| Compound | Symmetry | Functional | Result |
|---|---|---|---|
| FeNiAu2 | P4mm | DFT (r2SCAN) | real dielectric function ε_1(633 nm) -8.1; imaginary part of the dielectric function at 633 nm 17 |
| NaBaAlS3 | Pnma | hybrid DFT (HSE06) | theoretical direct band gap 3.65 eV; theoretical energy gap including spin-orbit interaction 3.65 eV |
| Ag2HgSCl2 | Cmc2_1 | r²SCAN+rVV10 | V_zz(Ag) 8.70 ×10²¹ V/m²; silver electric field gradient (EFG) asymmetry parameter 0.69; V_zz(S) -9.49 ×10²¹ V/m²; sulfur electric field gradient (EFG) asymmetry parameter 0.16; absolute value of eQV_zz/h at the sulfur nucleus 15.9 MHz; highest S NQR frequency 8.00 MHz |
| PbSnAt4 | P2/m | r²SCAN+rVV10 | average atomic basin volume of lead from Bader analysis 28.0 Å3; average atomic basin volume of tin from Bader analysis 26.7 Å3; average atomic basin volume of astatine from Bader analysis 51.7 Å3 |
| Zr5AlSb3 | P6_3/mcm | DFT (r2SCAN) | stiffness coefficient c11 220 GPa; stiffness coefficient c12 73.3 GPa; stiffness coefficient c13 57.0 GPa; stiffness coefficient c33 244 GPa; stiffness coefficient c44 60.9 GPa |
| GdDyH2Br4 | P-6m2 | r²SCAN+rVV10 | DOS effective mass m_d* of the conduction band 26 m_0; conduction band effective density of states N_c at 300 K 3.4e+21 cm^-3; energy of the next same-spin conduction band above the lowest conduction band 0.00 eV; valence-band hole effective mass 1.4 m_0; DOS effective mass m*_DOS (holes) 1.7 m_0; N_V (300 K) 5.8e+19 cm^-3 |
| Sr2(O2)Br3 | C2/m | r²SCAN+rVV10 | V/N 26.5 Å3/atom |
| LaFeWO6 | Pc | r²SCAN+U | K/G 2.53; longitudinal sound velocity 6.22 km/s; transverse acoustic velocity 3.16 km/s; mean sound speed 3.54 km/s; θ_Debye 449 K; κ_min 1.3 W/m·K |